Simulation summary

According to PBEsol ΔSCF on r2SCAN+rVV10 geometries, a surface Ir atom (bonded to 9 Ir, and to O of the adsorbate; 1.2 Å below the adsorbate-free surface's top heavy atom; one of 2 alike) beside intact adsorbed RuO4 on Ir(111) with a quarter monolayer of O adsorbed at fcc hollows in a (2×2) pattern (at a coverage of 0.98/nm²) (remark: its lab check passed, but had no case like this; a bond of the surface opens) has an Ir 4f7/2 binding energy (referenced to the Fermi level, calibrated to one measured line) of 60.78 eV and an Ir 4f7/2 binding energy shift relative to the substrate peak of -0.02 eV.